| crystal | system | method | mean length of the Pd–N bonds to the ligand's amine donors [Å] | mean bond length from Pd to the ligand's alcohol OH [Å] | mean Pd–O(H2O) bond length [Å] | hydrogen-bond number N_HB (donor: solute, acceptor: outer waters) | number of hydrogen bonds accepted from outer-sphere water molecules |
|---|---|---|---|---|---|---|---|
| aqueous [Pd(C2H7NO)(H2O)2]²⁺ | square planar, singlet, ligand bound by 1 alcohol OH and 1 amine N, protonated at coordinated alcohol O; ligand, in any protonation state: ethanolamine | B3LYP-D4/C-PCM with 12 explicit outer waters | 2.012 | 2.050 | 2.071 | 7 | 2 |